1. AlSb [F-43m], La on Al's site, neutral, La relaxed off the site, like an interstitial beside a vacancy: r2SCAN + T-matrix and Boltzmann transport (remark: this method missed its lab check; rough, as an atom is too loosely held to be harmonic) κL at room temperature with 1 × 10¹⁷ defects/cm³ 62.1 W/m-K, phonon heat conductivity for 1 × 10¹⁸ defects per cubic centimetre at room temperature 57.3 W/m-K, lattice thermal conductivity at room temperature for a defect concentration of 1 × 10¹⁹ cm⁻³ 37.9 W/m-K, lattice thermal conductivity at room temperature for a defect concentration of 1 × 10²⁰ cm⁻³ 13.5 W/m-K, κ_lat(300 K) at a defect concentration of 1×10²¹ cm⁻³ 4.46 W/m-K
2. gas-phase ion-pair formation e⁻ + Mo(EtCp) → Mo⁺ + EtCp⁻ + e⁻: CCSD(T)//ωB97X-D3(BJ) (remark: not checked against measurements) 0 K thermochemical threshold energy 7.66 eV
3. wurtzite zinc oxide, molybdenum replacing zinc (Mo_Zn), 1 × 10^20 defects per cm^3, each with charge +2 and 2 unpaired electrons, no phonon scattering by free carriers: r2SCAN + T-matrix and Boltzmann transport (remark: this method missed its lab check on dopants that give free carriers; the defect's scattering is probably a little low; leaves out scattering by the defect's spin or reorientation; the longest shear waves are probably too slow; rough, as an atom is too loosely held to be harmonic; its structure depends on the supercell's size) average inverse relaxation time for phonon-defect scattering at 0.5 THz (force-constant change ΔK only) 0.26 ns⁻¹, average inverse relaxation time for phonon-defect scattering at 1 THz (force-constant change ΔK only) 13 ns⁻¹
4. V₂AlC (vanadium aluminum carbide) [P6₃/mmc], MAX phase, [1̄21̄0] shear in the (101̄0) plane with the other five stress components relaxed: r2SCAN minimum acoustic wave modulus ρv_min² (24.5% shear strain) 4.3 GPa
5. C-type yttrium oxide, interstitial oxygen neighboring interstitial oxygen (Oᵢ–Oᵢ), charge +1, spin 1/2, about C1 symmetry, nucleus: O with 1 O at 1.46 Å and 3 Y at 2.22 to 2.37 Å, part of the defect, 3.72 Å from the atom with the most spin: HSE06 ¹⁷O HFC principal value Aii (lowest in magnitude) 0.28 MHz, principal component of A(¹⁷O) with the second-largest magnitude -0.35 MHz, ¹⁷O A-tensor eigenvalue of largest magnitude 0.58 MHz, core-polarisation term of the isotropic ¹⁷O HFCC 0.05 MHz
6. monoclinic zirconia, niobium replacing zirconium neighboring lanthanum replacing zirconium (Nb_Zr–La_Zr), charge +1, spin 1/2, about C1 symmetry, nucleus: Zr with 7 O at 2.03 to 2.26 Å, 2.26 Å from the atom with the most spin: DD-PBE0 on HSE06 geometries (remark: a lower, rearranged state exists; the isotropic part lacks core polarization) ⁹¹Zr dipolar hyperfine term T (A∥ = a_iso + 2T) 0.19 MHz
7. bare Ru(0001), O atom (bonded to C, and to Ru of the surface) of intact adsorbed Ru(acac)3, coverage 0.63 per nm²: r2SCAN on r2SCAN+rVV10 geometries (remark: partly dissociated, with a bond stretched by over 18%) ground-state Bader charge of O -1.10 e, final-state Bader charge of O, including the core-hole charge -0.72 e, Bader electrons gained by the adsorbate upon core-hole creation (overestimates the charge transfer) 0.78
8. Mg₃CdTe₄ [P4̄3m], carbon replacing cadmium (C_Cd), chemically ordered alloy: DD-RSH-CAM 0–0 transition energy for electron capture starting from charge state +1 2.07 eV, relaxation energy E_rel (electron capture, initial charge +1) 0.34 eV, average phonon energy ⟨ħω⟩ for electron trapping at a defect of charge +1 25 meV, S (Huang–Rhys, lower bound) for e⁻ capture at q = +1 13.6, classical electron capture barrier for charge state +1 2.23 eV, PL peak position for radiative electron capture by the +1 charge state 1.73 eV
9. Ir(MeCp)(cod) adsorbed on Ir(211) precovered with 1.1 (MeCp) per nm², 1.82 nm² cell, cod: 1,5-cyclooctadiene: optB88-vdW//rev-vdW-DF2 (remark: the same calculation in rev-vdW-DF2 missed its lab check on clean surfaces; an adsorbate's ring lies on the surface, and has nearly left its metal; it binds differently on the clean surface) weakening of adsorption relative to the clean surface (positive if weaker) 0.55 eV
10. monoclinic gallium oxide, lithium interstitial neighboring nitrogen replacing oxygen (Liᵢ–N_O), charge +1, spin 1/2, on the O site with 3 Ga at a mean 1.87 Å, about C1 symmetry, nucleus: Ga with 3 O at 1.84 to 1.87 Å and 1 N at 1.89 Å, 1.89 Å from the atom with the most spin: HSE06 (remark: the isotropic part lacks core polarization) A_iso(⁶⁹Ga) -124 MHz, ⁶⁹Ga anisotropic hyperfine parameter b (A∥ = a + 2b) 2.93 MHz
11. reaction Co(Me-amd)2* → Co(CH3NC(CH2)NCH3)(Me-amd)* + H* on Si-terminated CoSi2(111) precovered with 8.1 Cl per nm², 1.49 nm² cell, Me-amd: N,N'-dimethylacetamidinate: harmonic transition-state theory on optB88-vdW//rev-vdW-DF2 (remark: the same calculation in rev-vdW-DF2 missed its lab check on clean surfaces' barriers; the surface itself rearranges; may be too fast, as any rise to the separated fragments isn't counted) log10 of the reactive uptake coefficient at 300 °C, excluding site blocking by the layer -11.8
12. bromellite (beryllium oxide), boron replacing oxygen (B_O), defect charge -3, concentration 1e20 cm⁻³, carrier-phonon scattering not included: r2SCAN + T-matrix and Boltzmann transport (remark: this method missed its lab check on dopants that give free carriers; the defect's scattering is probably a little low) average inverse relaxation time for phonon-defect scattering at 3 THz 1.6 ns⁻¹, average inverse relaxation time for phonon-defect scattering at 4 THz 6.1 ns⁻¹, average inverse relaxation time for phonon-defect scattering at 6 THz 120 ns⁻¹, average inverse relaxation time for phonon-defect scattering at 8 THz 110 ns⁻¹, average inverse relaxation time for phonon-defect scattering at 12 THz 230 ns⁻¹, average inverse relaxation time for phonon-defect scattering at 16 THz 270 ns⁻¹
13. Sr₄Ti₃O₁₀ in the Ruddlesden-Popper structure with lanthanum on strontium sites and scandium on titanium sites (2 La and 2 Sc in 2 formula units), most stable configuration found, fully relaxed cell, P1 symmetry: PBEsol (remark: not checked against measurements; the Ruddlesden-Popper cell can't hold tilts that may lower it) lowest zone-center optical phonon frequency of the 34-atom cell without LO-TO splitting 46 1/cm, ω_max(Γ) (optical modes, 34-atom cell, no LO-TO splitting) 788 1/cm
14. alpha-Al2O3 [R-3c], Ga on Al's site next to N on O's site, charge 0, spin 1/2, about C1 symmetry, nucleus: O with 4 Al at 1.87 to 2.02 Å, 2.66 Å from the atom with the most spin: HSE06 ¹⁷O HFC principal value Aii (lowest in magnitude) -8.00 MHz, principal component of A(¹⁷O) with the second-largest magnitude -8.02 MHz, ¹⁷O A-tensor eigenvalue of largest magnitude -30.4 MHz, core-polarisation term of the isotropic ¹⁷O HFCC 5.81 MHz
15. gaseous Si(nPr)F3, name: trifluoro(propyl)silane: binary-encounter-Bethe (BEB) theory on G0W0 levels//ωB97X-D3(BJ) (remark: not checked against measurements) total electron-impact ionization cross section Q_ion(15 eV) 0.604 Å², total electron-impact ionization cross section Q_ion(20 eV) 3.05 Å², total electron-impact ionization cross section Q_ion(30 eV) 7.68 Å², total electron-impact ionization cross section Q_ion(50 eV) 12.1 Å², total electron-impact ionization cross section Q_ion(70 eV) 13.5 Å², total electron-impact ionization cross section Q_ion(100 eV) 13.7 Å²
16. O vacancy with 2 N in place of 2 O beside it near the interface of SiO2 on the polar faces of GaN, Ga-face (0001) GaN/a-SiO₂ interface 1, 0.7 Å into the SiO₂: r2SCAN (remark: one site in one model; one charge is only metastable; the defect moves or rebonds away from this site; includes a wider rearrangement of the stack; the same calculation in HSE06 missed its lab check) E(0/-1) − EV, with EV of GaN 2.70 eV, E(-1/-2) − EV, with EV of GaN 3.25 eV
17. hexagonal La2O3 [P-3m1], Zn on La's site, charge +1, spin 1, about Cs symmetry, nucleus: La with 7 O at 2.34 to 2.77 Å, 2.76 Å from the atom with the most spin: DD-PBE0 on HSE06 geometries (remark: a lower, rearranged state exists; the isotropic part lacks core polarization) isotropic HFCC for lanthanum-139 -10.6 MHz, anisotropic ¹³⁹La hyperfine coupling constant b (A∥ = a + 2b) 0.85 MHz
18. gaseous Hf(NMe2)3(SMe), name: tris(dimethylamido)(methanethiolato)hafnium: ωB97M-V//ωB97X-D3(BJ) (remark: not checked against measurements; the ion is at best metastable) adiabatic electron affinity (EA_a) -0.39 eV, vertical photodetachment energy of the anion 0.33 eV
19. CH3NHCH2CH2N(CH3)CH3 adsorbed on Al-terminated NiAl(100): rev-vdW-DF2 ΔE_ZPE,ads 0.1 eV, Bader net charge Q_ads -0.36 e, adsorption-induced work function change at a coverage of one adsorbate per 1.0 nm² -1.60 eV, largest harmonic frequency of the adsorbed species 3087 1/cm
20. gaseous MnCp(CO)(PH3)⁺, sextet, cation of: carbonyl(cyclopentadienyl)(phosphine)manganese: r2SCAN-D4//ωB97X-D3(BJ) (remark: a ground state's spin is unsure) electronic spin-state splitting E_quartet − E_sextet -0.44 eV
21. amorphous oxide of Ga and Zn in the atomic ratio 1:1, Zn atom (bonded to 4 O; 2.33 Å from the defect) at interstitial H (charge +1; as a hydroxyl; nearest metals Zn at 2.3 Å, Zn at 2.4 Å, Zn at 2.4 Å, Zn at 2.6 Å and Ga at 3.6 Å): LAK on r2SCAN geometries (remark: such values missed their lab check; a learned potential made the glass) C_Q (e²qQ/h) of ⁶⁷Zn 26.8 MHz
22. amorphous oxide of In and Zn in the atomic ratio 2:1, In atom (bonded to 6 O; 2.83 Å from the defect) at an O vacancy holding two H (charge +2; as one H on metal and a hydroxyl; the missing O was bonded to 4 In; nearest metals In at 2.1 Å, In at 2.3 Å, In at 2.3 Å, In at 2.7 Å and Zn at 3.7 Å): LAK on r2SCAN geometries (remark: such values missed their lab check, which had only other elements; a learned potential made the glass) nuclear quadrupole interaction constant C_Q(¹¹⁵In) -209 MHz
23. amorphous mixed oxide of indium, gallium and zinc in the atomic proportions 3:2:1, O atom (bonded to 3 In and 1 Ga; 2.75 Å from the defect) at interstitial H (charge -1; as H on metal; nearest metals Ga at 1.6 Å, Ga at 2.9 Å, In at 3.0 Å, Zn at 3.5 Å and Ga at 3.5 Å): r2SCAN (remark: not checked against measurements; a learned potential made the glass; usually not the lowest form at this charge; without the cell's charged background, about 0.2 eV higher per unit of positive charge; with the core hole its sign may differ) initial-state O 1s binding energy relative to the average for oxygen in the defect-free film -0.23 eV, initial-state O 1s core-level shift (CLS) from the same atom's binding energy in the pristine structure -0.41 eV
24. bare W(110), N atom (in C8H24N4Ta; bonded to 2 C and Ta) of the adsorbed product of the step Ta(NMe2)5 → Ta(NMe2)4* + NMe2*, coverage 0.88 per nm²: PBEsol ΔSCF on r2SCAN+rVV10 geometries (remark: not checked against measurements; the product may have lower forms; the hole is probably overscreened in this small cell; a charge-transfer final state, so the main line may lie higher) core-level N 1s binding-energy shift (relative to N bonded to 2 C and Ta in gaseous Ta(NMe2)5, a mean over 5 such atoms, after adding the adsorbate-free surface's work function) 0.60 eV